Calculated properties

When AgNCO (space group Cm) is calculated with r2SCAN (remark: doubtful: it includes the strain energy of another functional's geometry), the energy relative to the ordered Cmcm structure is 30.37 meV/atom.
When Cu₂LaAsP (space group Cmmm) is calculated with LDA (remark: doubtful: it includes the strain energy of another functional's geometry), the energy relative to the ordered Cmcm structure is 1.439 meV/atom.
When CuInTlCl₂Br₂ (space group Cmmm) is calculated with SG4 (remark: doubtful: it includes the strain energy of another functional's geometry), the energy relative to the ordered Cmcm structure is 0.770 meV/atom.
We ran BEEF-vdW on Zr₃GeP (space group P1̄) (remark: doubtful: it includes the strain energy of another functional's geometry) and found that its energy relative to the ordered Cmcm structure is 107.7 meV/atom.